When Cu2Sc2Si3 [Cmcm] is calculated with r2SCAN meta-GGA, the density ρ is 4.67 g cm⁻³, the E_compound − E_competing phases is 2 meV atom⁻¹, the cohesive energy per atom is 4.90 eV per atom and the total density of states (TDOS) at E_F is 0.26 per eV per atom. We ran r²SCAN+rVV10 on CuCdAlS3 [Cm] and found that its bulk elastic modulus is 79 GPa.